Calculated properties

Calculations on Ge5Si3 [P3m1] (+3% biaxial strain in the (0001) plane) with PBE (remark: doubtful) yield an E_strain of 20.43 meV per atom.